DFT results

[revPBE] HfZrGe2O8 in I-4: energy of mixing from HfGeO4 and ZrGeO4 in the I41/a structure = -0.054 meV/atom
[GGA-PBEsol] C1 N1 Nb1 Ti1 in P4/mmm: volume = 10.2 Å³ per atom
[GGA-PBE] Ga1 In2 N6 Sc3 in P3m1: volume = 14.5 Å³ per atom
[GGA-PBE] ZrTiN in Pmn21, (100) surface, 6.3 Å film (remark: doubtful: it includes the strain energy of another functional's geometry): surface energy = 2.38 J/m²
[PBE+D3(BJ)] TaMoS4 in P-6m2, V substituting for Mo, under -1.2% of biaxial strain in the (0001) plane, 1 in 4: substitution energy = 0.21 eV
[MACE-MPA-0 (machine-learned potential)] hexagonal ReB2 in P6_3/mmc, neutral H at an interstitial site, in the rhenium-rich limit, using a cell of 24 atoms: defect formation energy = 0.78 eV
[GGA-PBEsol] Ir1 O2 in P4_2/mnm, Ta atom occupying an Ir lattice site, 1/8 substitution: density of states within about 0.4 eV of the Fermi level = 0.405 states/eV per atom
[GGA-PBE] Ru1 Si1 Ti1 (001) in Pnma, 7.2 Å thick: density of states within about 0.2 eV of the Fermi level = 1.085 states/eV per atom
[PBE+D3(BJ)] I1 Mo1 P1 in P6_3mc, 2D form, 1L nanosheet: cleavage energy = 1.20 J/m²
[r²SCAN] Ag1 W2 (11-20) in P-3m1, 4.6 Å thick: computed band gap = 0.00 eV
[HSE06@PBE] GaAlAsSb in Cm: computed band gap = 0.96 eV
[AM05] C54 TiSi2 (001), 10.6 Å thick: work function = 3.46 eV [expt.: TiSi2 (Fddd): work function = 3.95 eV]
[PBE0@PBE] LaYO3 in P3m1, neutral O interstitial, 30-atom cell: computed widest gap near the Fermi level = 6.408 eV, computed gap between filled and empty levels = 6.408 eV
[PET-MAD-S 1.6+D3(BJ) (machine-learned potential)] Ga2TeSe in P63mc, sheet, 2 layers: cleavage energy = 0.31 J/m²
[r2SCAN+rVV10] O2 Os1 (100) in P4_2/mnm, 6.7 Å thick: density of states within about 0.2 eV of the Fermi level = 0.543 states/eV per atom
[MEAM (force field)] Al6 Co1 in C2/m: bulk modulus = 101 GPa
[GGA-PBEsol] Ta1 Te4 W1 in P-6m2: density of states within about 0.4 eV of the Fermi level = 0.436 states/eV per atom
[GGA-PBEsol] Mo1 W1 (100) in Cmmm, 4.7 Å thick: work function = 4.22 eV
[LDA] Ag1 Cu1 In2 S4 in P-4m2, neutral In vacancy, 32-atom simulation cell, with respect to the elemental phases (remark: doubtful: it includes the strain energy of another functional's geometry): defect formation energy = 3.69 eV
[PW91] KNaBiNbO6 in F-43m: mean electron mass = 0.26 electron masses
[GGA-PBEsol] HfNBr, sheet: electron affinity = 4.22 eV
[HSE] Cs2AgAuI3Cl3 in Fmm2 (remark: doubtful: it includes the strain energy of another functional's geometry): energy of mixing from Cs2Au2I3Cl3 and Cs2Ag2I3Cl3 in the Fmm2 structure = -23.34 meV/atom
[GGA-PBE] Fe4 Ni1 (001) in I4/mmm, 14.2 Å thick: mean distance to the nearest neighbour = 2.443 Å, distance between the film's outermost nuclei = 12.64 Å, shortest distance between two atoms = 2.413 Å
[BLYP] P1 Sn1 (11-20) in P-3m1, 8.3 Å thick: ionization potential = 4.22 eV